Computed values

SiO2 glass, one Ne atom, lowest-energy site in one cell, centered 2.87 Å from the nearest atom of the pristine glass, shortest contact Ne–O 2.88 Å
functional: r2SCAN on r2SCAN+rVV10 geometries
remark: not checked against measurements; a learned potential made the glass
ΔE_sol (free gas → dissolved state, negative if exothermic): -0.05 eV

decomposition AlFI* → AlI* + F* over Al-terminated γ-TiAl(110)
functional: RPBE//rev-vdW-DF2
remark: this method puts whole depositions too far uphill
reaction energy with each species adsorbed separately: 0.35 eV

cubic Mo [Im-3m], substitutional argon atom
functional: r2SCAN + defect scattering theory
specific residual resistivity (dilute limit): 8.57 μΩ cm per at.%

Hf(NEtMe)4 adsorbed on fluorinated monoclinic HfO2(-111), with 18.3 F per nm², coverage 0.76 per nm², intact
functional: HSE06-D3//r2SCAN+rVV10
remark: not checked against measurements; the surface is metastable, as it has a lower form; a bond of the surface opens
ΔE_ads (negative means binding): -2.04 eV

hexagonal La2O3 [P-3m1], carbon-for-lanthanum substitution, charge +3, spin 1, about C1 symmetry, nucleus: O with 4 La at 2.34 to 2.43 Å, 6.4 Å from the atom with the most spin
functional: HSE06 hybrid DFT
remark: a lower, rearranged state exists; not fully relaxed
¹⁷O isotropic hyperfine coupling constant: -2.38 MHz
oxygen-17 anisotropic hyperfine constant b, defined by A∥ = a + 2b: -2.87 MHz
¹⁷O quadrupolar coupling constant CQ: -0.68 MHz
asymmetry parameter η: 0.13
N↑ − N↓ in the atom's Voronoi cell: 0.031 electrons
s contribution to the site's PAW-sphere spin magnetisation: 0.001 electrons

Si(100)-(2×1):H surface (initially one H per dimer atom) with HF added at a coverage of 2.5 nm⁻², recoil ejection of SiF3 from the surface, whole SiF3 group kicked along the outward surface normal, 1 Si–Si bond to the surface, group's Si atom 0.93 Å below the topmost atom, 1.18 nm² cell, 0 K
functional: r2SCAN molecular dynamics
remark: this method missed its lab check on differences between elements' cohesive energies; the threshold for a recoil of one of its atoms alone could be quite different
Eth for recoil ejection: 3.98 eV
ratio of the threshold recoil energy Tth to the fixed-atom removal energy E_rem: 1.39

bare W(110), reaction C2H3O2* + H2 → AcOH + H* at a full inhibitor layer of acetic acid (bound by AcOH → C2H3O2* + ½ H2; 7.4 per nm²), 1.48 nm² cell, gas at 10 Pa
functional: transition-state theory on optB88-vdW//r2SCAN+rVV10
remark: r2SCAN+rVV10 missed its lab check on layers' densities and losses
Arrhenius Ea of the reaction from the adsorbed state at 250 °C: 1.78 eV
log10 k_fwd (k_fwd in s⁻¹, adsorbed reactant) at 250 °C: -6.8
log10(k_rev/s⁻¹) at 250 °C: 7.4
Arrhenius activation energy for product desorption into the gas phase at 250 °C: 0.68 eV
log10 of the rate coefficient for desorption of the gaseous product in s⁻¹ at 250 °C: 12.0
log10 of the reactive sticking probability at 250 °C: -19.2

a-In–Ga–Zn–O with cation ratio In:Ga:Zn = 3:1:2, Ga atom (with a share of the trapped electrons; neighbours O at 1.88, 1.94 and 2.00 Å; nearest metal Zn at 2.42 Å; 4.23 Å from the defect) at interstitial H (charge -1; as a hydroxyl; nearest metals Zn at 2.4 Å, Zn at 2.4 Å, Zn at 2.5 Å, In at 2.8 Å and In at 2.9 Å)
functional: HSE06 ΔSCF on r2SCAN geometries
remark: not checked against measurements; a learned potential made the glass; metals trap two of the electrons, and in HSE06 such forms are almost never as stable as charge +1; without the cell's charged background, about 0.2 eV higher per unit of positive charge
core-electron binding energy shift ΔCEBE of Ga 2p from the Ga mean in the defect-free film: -0.57 eV

an isolated pair of neutral Sb and Hf atoms, lowest electronic state found, positive if the Hf end is positive
functional: scalar-relativistic r2SCAN
dipole moment function μ(R) at R = 0.4 Å: 2.41 D
dipole moment function μ(R) at R = 0.45 Å: 2.68 D
dipole moment function μ(R) at R = 0.5 Å: 5.13 D
dipole moment function μ(R) at R = 0.6 Å: 5.70 D
dipole moment function μ(R) at R = 0.7 Å: 4.74 D
dipole moment function μ(R) at R = 0.8 Å: 4.00 D

a Si dangling bond (backed by three Si) near the interface of SiO2 on Si0.75Ge0.25(001) strained to Si, 0.8 Å into the Si0.75Ge0.25 from interface 2, total charge 0, reaction: Si-H + H2O → Si-OH + H2
functional: HSE06 hybrid DFT
remark: one path at one site in one model; not checked against measurements
initial state (IS) energy with the noninteracting neutral passivated defect and H2O gas molecule as the reference: 0.47 eV
ΔETS relative to a lone neutral passivated DB and H2O gas: 1.74 eV
final-state energy relative to the isolated neutral passivated site and gas-phase H2O: 0.32 eV

antipolar orthorhombic Pbca HfO2 with an uncompensated oxygen-vacancy concentration of 1.56% of O sites, Hf32O63 periodic cell, no epitaxial constraint, relaxed lattice
functional: DFT (PBEsol)
remark: not checked against measurements
energy relative to the polar o-phase (Pca2_1): -17.4 meV per formula unit

4H-SiC [P63mc], silicon on the carbon site next to a nitrogen interstitial defect, 4H polytype, charge +1, on the C site with 4 Si at 1.88 to 1.90 Å, atom: Si with 1 N at 1.68 Å, 1 C at 2.08 Å and 3 Si at 2.11 to 2.29 Å, part of the defect
functional: HSE06 ΔSCF on r2SCAN geometries
remark: such values missed their lab check; the frozen core may make Si's shifts 10 to 20% too large
Si 2p core-level shift with respect to the site-averaged pristine bulk value: -0.46 eV